Ru₂O₅ (space group #12)
functional: PBEsol
incompressibility: 132 GPa